Simulation summary

Q: What does r2SCAN give for an O vacancy decorated with H and F near the interface of amorphous Al2O3 on amorphous InGaZnO4 (2.4 Å deep in a-InGaZnO4, measured from interface 1) (remark: one site in one model; this method missed its lab check)?
A: The d(O-H), q = +2 is 0.998 angstrom, the harmonic O–H stretching wavenumber in charge state +2 is 3076 cm^-1, the anharmonic ν(O-H), q = +2 is 2688 cm^-1, the harmonic O-D bond-stretching wavenumber, charge state q = +2 is 2239 cm^-1 and the anharmonic ν(O-D), q = +2 is 2039 cm^-1.